Simulation summary

Formula; System; Functional; Effective coordination number of phosphorus; Mean bond length at P sites [Å]; Effective coordination number of oxygen; Mean bond length at O sites [Å]
Al/P co-substituted Pca2₁ Hf₀.₅Zr₀.₅O₂ (Al on 3.12% of cation sites, P on 3.12% of cation sites); zero pressure, one Hf₁₅Zr₁₅AlPO₆₄ SQS; r2SCAN+rVV10; 4.0; 1.555; 3.1; 2.083